HSE06 hybrid DFT run on Mg-In-Ga compound Mg₄In₃Ga₂ in C2/m, monoclinic, (100)-oriented surface, 9.2 Å slab finished: calculated VBM–CBM gap = 0.00 eV